DFT results

When Be substituting for Ru in RuAl2 [Fddd] (1 in 8) is calculated with r²SCAN, the theoretical gap between filled and empty levels is 0.000 eV. When a neutral Na-on-Ba antisite in NaBaHgSb [F-43m] (32-atom cell, from the pure elements) is calculated with BLYP, the formation energy is 1.66 eV. We ran HSE on Au substituting for Ag (next to 8 Ag, 1 Pd and 3 Pt) in PtPd2Ag6 [C2/m] (8.33% Au) and found that its density of states within about 0.4 eV of the Fermi level is 0.225 states/eV per atom. We ran HSE12 on a KCl2(010) slab [C2/m, monoclinic] (6.5 Å film) (remark: doubtful: it includes the strain energy of another functional's geometry) and found that its surface energy is 0.26 J/m2. We ran r²SCAN+rVV10+SOC on Hf substituting for V in NiV2Se6 [C2/m] (1 in 6) and found that its density of states within about 0.4 eV of the Fermi level is 0.319 states/eV per atom. When delafossite CuScO2 [R-3m] is calculated with HSE, the shear modulus (Hill average) is 50.33 GPa, the Young's modulus (Hill average) is 135.5 GPa, the elastic constant C11 is 227.7 GPa, the elastic constant C12 is 70.65 GPa, the elastic constant C13 is 97.01 GPa and the elastic constant C33 is 385.0 GPa. We ran r²SCAN on a molybdenum substitutional on titanium (13-fold site) in Ti4In2C [I4_1/amd, tetragonal] (1 in 16) and found that its density of states within about 0.4 eV of the Fermi level is 0.687 states/eV per atom. When Zr2PtGe [P2_1/m, monoclinic] is calculated with HISS, the density of states within about 0.2 eV of the Fermi level is 0.490 states/eV per atom.